With MACE-MPA-0 (machine-learned potential), we obtain for intermetallic WRu<sub>4</sub>Al<sub>3</sub> [No. 139] an elastic constant C<sub>44</sub> of 125.9 GPa, a Poisson's ratio (Voigt–Reuss–Hill average) of 0.282, a polycrystalline longitudinal elastic wave velocity v<sub>l</sub> of 6.713 km s⁻¹, a transverse sound velocity v<sub>t</sub> of the polycrystalline aggregate of 3.700 km s⁻¹ and an elastic Debye temperature θ<sub>D</sub> of 509.4 K. With PET-OMAD-S (machine-learned potential), we obtain for SnLi<sub>2</sub>STe<sub>2</sub> [No. 156] an elastic constant C<sub>44</sub> of 21.75 GPa, a Poisson's ratio (Voigt–Reuss–Hill average) of 0.341, a polycrystalline longitudinal elastic wave velocity v<sub>l</sub> of 3.283 km s⁻¹, a transverse sound velocity v<sub>t</sub> of the polycrystalline aggregate of 1.614 km s⁻¹ and an elastic Debye temperature θ<sub>D</sub> of 190.7 K. Calculations on TiAuIn2 [P4/mmm] with MACE-MPA-0 (machine-learned potential) yield an elastic constant C<sub>44</sub> of 42.05 GPa, a Poisson's ratio (Voigt–Reuss–Hill average) of 0.320, a polycrystalline longitudinal elastic wave velocity v<sub>l</sub> of 3.690 km s⁻¹, a transverse sound velocity v<sub>t</sub> of the polycrystalline aggregate of 1.900 km s⁻¹ and an elastic Debye temperature θ<sub>D</sub> of 235.2 K. With PET-OMat-S (machine-learned potential), we obtain for silver iridium sulfide (AgIrS<sub>2</sub>) [No. 166] an elastic constant C<sub>44</sub> of 6.37 GPa and a Poisson's ratio (Voigt–Reuss–Hill average) of 0.391. With SevenNet-0 (machine-learned potential), we obtain for CsLiTiF6 [P312] an elastic constant C<sub>44</sub> of 10.82 GPa, a Poisson's ratio (Voigt–Reuss–Hill average) of 0.309, a polycrystalline longitudinal elastic wave velocity v<sub>l</sub> of 3.500 km s⁻¹, a transverse sound velocity v<sub>t</sub> of the polycrystalline aggregate of 1.840 km s⁻¹ and an elastic Debye temperature θ<sub>D</sub> of 234.1 K. Calculations on intermetallic AgGaZn<sub>5</sub> [No. 123] with MACE-MPA-0 (machine-learned potential) yield an elastic constant C<sub>44</sub> of 18.10 GPa, a Poisson's ratio (Voigt–Reuss–Hill average) of 0.381, a polycrystalline longitudinal elastic wave velocity v<sub>l</sub> of 3.356 km s⁻¹, a transverse sound velocity v<sub>t</sub> of the polycrystalline aggregate of 1.472 km s⁻¹ and an elastic Debye temperature θ<sub>D</sub> of 192.7 K. With DFT (PBEsol), we obtain for intermetallic NaCaBi [No. 216] an elastic constant C<sub>44</sub> of 15.46 GPa, a Poisson's ratio (Voigt–Reuss–Hill average) of 0.252, a polycrystalline longitudinal elastic wave velocity v<sub>l</sub> of 3.259 km s⁻¹, a transverse sound velocity v<sub>t</sub> of the polycrystalline aggregate of 1.876 km s⁻¹ and an elastic Debye temperature θ<sub>D</sub> of 191.1 K. Calculations on intermetallic TaPtAl [No. 216] with DFT (PBEsol) yield an elastic constant C<sub>44</sub> of 101.1 GPa, a Poisson's ratio (Voigt–Reuss–Hill average) of 0.307, a polycrystalline longitudinal elastic wave velocity v<sub>l</sub> of 4.953 km s⁻¹, a transverse sound velocity v<sub>t</sub> of the polycrystalline aggregate of 2.614 km s⁻¹ and an elastic Debye temperature θ<sub>D</sub> of 331.4 K. Calculations on ZrSi<sub>3</sub>C<sub>4</sub> [No. 115] with PET-MAD-S 1.6 (machine-learned potential) (remark: doubtful: the cell is unstable against strain in DFT) yield an elastic constant C<sub>44</sub> of 71.26 GPa, a Poisson's ratio (Voigt–Reuss–Hill average) of 0.289, a polycrystalline longitudinal elastic wave velocity v<sub>l</sub> of 8.947 km s⁻¹, a transverse sound velocity v<sub>t</sub> of the polycrystalline aggregate of 4.871 km s⁻¹ and an elastic Debye temperature θ<sub>D</sub> of 712.4 K. With DFT (PBEsol), we obtain for ordered Hg<sub>0.75</sub>Zn<sub>0.25</sub>Se<sub>0.5</sub>Te<sub>0.5</sub> [No. 160] an elastic constant C<sub>44</sub> of 14.03 GPa, a Poisson's ratio (Voigt–Reuss–Hill average) of 0.352, a polycrystalline longitudinal elastic wave velocity v<sub>l</sub> of 3.041 km s⁻¹, a transverse sound velocity v<sub>t</sub> of the polycrystalline aggregate of 1.455 km s⁻¹ and an elastic Debye temperature θ<sub>D</sub> of 156.8 K. With PET-OMat-S+D3(BJ) (machine-learned potential), we obtain for Zn<sub>5</sub>MgSe<sub>4</sub>Te<sub>2</sub> [No. 157] an elastic constant C<sub>44</sub> of 17.72 GPa, a Poisson's ratio (Voigt–Reuss–Hill average) of 0.325, a polycrystalline longitudinal elastic wave velocity v<sub>l</sub> of 4.065 km s⁻¹, a transverse sound velocity v<sub>t</sub> of the polycrystalline aggregate of 2.070 km s⁻¹ and an elastic Debye temperature θ<sub>D</sub> of 236.0 K. Calculations on TlCaO<sub>6</sub>Br [No. 149] with MACE-MPA-0 (machine-learned potential) yield an elastic constant C<sub>44</sub> of 16.07 GPa, a Poisson's ratio (Voigt–Reuss–Hill average) of 0.327, a polycrystalline longitudinal elastic wave velocity v<sub>l</sub> of 4.008 km s⁻¹, a transverse sound velocity v<sub>t</sub> of the polycrystalline aggregate of 2.032 km s⁻¹ and an elastic Debye temperature θ<sub>D</sub> of 280.1 K.